Calculated properties

With Boltzmann equation in r2SCAN+U, with Ta's mass set to 51, we obtain for Ta2VO6 [P42/mnm] (temperature: 300, grain: 50, mass of: Ta, mass: 51.0) (remark: without scattering by spins) a mean lattice thermal conductivity at 300 K by the Boltzmann equation in r2SCAN+U, with one element's mass changed of 11.11 W/(m K), a lattice thermal conductivity in its best direction at 300 K by the Boltzmann equation in r2SCAN+U, with one element's mass changed of 11.30 W/(m K), a lattice thermal conductivity in its worst direction at 300 K by the Boltzmann equation in r2SCAN+U, with one element's mass changed of 10.73 W/(m K), a ratio of the best direction's lattice thermal conductivity to the worst's at 300 K by the Boltzmann equation in r2SCAN+U, with one element's mass changed of 1.05, a mean lattice thermal conductivity with one isotope of each element at 300 K by the Boltzmann equation in r2SCAN+U, with one element's mass changed of 11.13 W/(m K) and a lattice thermal conductivity along a at 300 K by the Boltzmann equation in r2SCAN+U, with one element's mass changed of 11.30 W/(m K). Calculations on HfCu [P4/nmm] with r2SCAN+D4, from the Fermi surface yield a mean plasma frequency of 4.84 eV. With r2SCAN meta-GGA, we obtain for Mg2IrTcO6 [Pc] a bulk modulus of 207 GPa. With HSE06 hybrid DFT, we obtain for GaAlN2 [P3m1] (temperature: 300) a lattice thermal conductivity along c at 300 K by the Boltzmann equation in HSE06 of 134.89 W/(m K). With Meep, on r2SCAN, we obtain for HgGeTe [P3m1] a contrast of the mask's dense lines of 94.1 % and a mask's difference in best focus between two pitches of 17.2 nm. Calculations on wurtzite MgSe [P63mc] with r2SCAN meta-GGA yield a magnetic moment of 0.0 μB/atom. Calculations on Ba6NiIn2 [P-62m] (wavelength: 633, thickness: 10) with DFT (PBEsol) yield a mean absorption of a small sphere in water from 400 to 700 nm of 27.9 μm² per μm³, a mean absorption of a small sphere in water from 700 to 1350 nm of 6.5 μm² per μm³ and a mean ε2 of the transitions between bands from 800 to 2500 nm of 34.0. With HSE06 hybrid DFT, we obtain for Ta7O16(BO3) [Pm] a volume of 14 Å³/atom.